According to B1WC, CdHgZn4Se6 (space group P3m1) has a calculated band-gap energy of 1.1 eV.
At the rMS-RPBEl level, PdPt3Si4 (space group P-1, #2) shows an electronic density of states near the Fermi level (within about 0.4 eV) of 0.245 states/eV per atom.
At the DFT-r2SCAN level, LaPt2GeSb (space group P4/nmm, #129) shows a volume of 21 A^3/atom.
According to DFT-PBEsol, La2Zr2O7 (space group Fd-3m, #227) (+2.4% biaxial strain in the (111) plane) (remark: doubtful) has a mh* (harmonic average over directions) of 0.841 m_0.